HSE06 hybrid DFT predicts that Pb3S2Te (P-3m1, no. 164) (P-3m1 order with 33% unlike pairs) has a mean atomic volume of 29.0 Å³/atom. DFT (PBEsol) predicts that Na2Ta2Se3S (P3m1) (-1% biaxial strain in the (0001) plane) has a mean atomic volume of 18.9 Å³/atom.